O₆Pb₂RuTa in P4/mmm, (110) plane strained biaxially by +2%, remaining dimensions unchanged | r2SCAN | mean distance to the nearest neighbour 2.151 Å | shortest distance from Pb to its first shell of neighbours 2.695 Å | longest distance from Pb to its first shell of neighbours 3.083 Å
Cd₄GeO₈Si in P2/m, (010) plane strained biaxially by +2.4%, remaining dimensions unchanged | HSE06 | mean distance to the nearest neighbour 2.007 Å | shortest distance from Si to its first shell of neighbours 1.768 Å | longest distance from Si to its first shell of neighbours 1.920 Å
Hf₄MnPd₃ in P4/mmm, using the Ti₄MnPd₃ cell parameters | r2SCAN | mean distance to the nearest neighbour 2.676 Å | mean distance from the Hf site to its first shell of neighbours 2.784 Å
Ag₂As₂Ba in I4/mmm, using the BaMn₂As₂ cell parameters | PBEsol | mean distance to the nearest neighbour 2.750 Å | mean distance from the Ag site to its 4 nearest neighbours 2.629 Å
AuCu2Li in I-4m2, +2.4% biaxial strain in the (110) plane, other dimensions held | r2SCAN | mean distance to the nearest neighbour 2.652 Å | shortest distance from Au to its first shell of neighbours 2.652 Å | longest distance from Au to its first shell of neighbours 2.716 Å
ordered AlP₀.₅As₀.₅ in P4̄m2, using the Ga₂PAs cell parameters | r2SCAN | mean distance to the nearest neighbour 2.399 Å | mean distance from the Al site to its 4 nearest neighbours 2.406 Å
Ga₃SSe₃ in R3̄m | r2SCAN | mean distance to the nearest neighbour 2.454 Å | lattice constant a 7.547 Å | lattice constant c 18.44 Å | mean distance from the Ga site to its first shell of neighbours 2.558 Å
sphalerite-type CdTe, under +1.5% shear between [001] and [110] | HSE06 | mean distance to the nearest neighbour 2.837 Å | shortest distance from Te to its first shell of neighbours 2.837 Å | longest distance from Te to its first shell of neighbours 2.846 Å